crystal	symmetry	system	theory	remark	magnetization M [Bohr magnetons per atom]
NaGdSe₂	R-3m	-1.6% biaxial strain parallel to (0001)	mTASK	-	1.75
NiF₃ (nickel(III) fluoride)	Pm-3m	at the lattice parameters of TiF₃	r²SCAN	doubtful	0.35
Zr2Hf2CoIrSi4	C222	-	r²SCAN	-	0.17
NiC₂N₂SeS	Cm	uniaxial [010] strain of -1.5%	HSE	-	0.29
MnSnS₄	P2/m	-	rVV10	-	0.47
CaCoMnGe2	I-4m2	+1.5% biaxial strain in the (001) plane	r²SCAN	-	0.99
NbMn₄Cd	F-43m	at the lattice parameters of NbMn₄In	DFT-LDA	-	0.19
CrFe2Pd2	I4/mmm	at 1.5 GPa	PBEsol+SOC	doubtful: the result may owe much to the strain of another method's geometry	0.64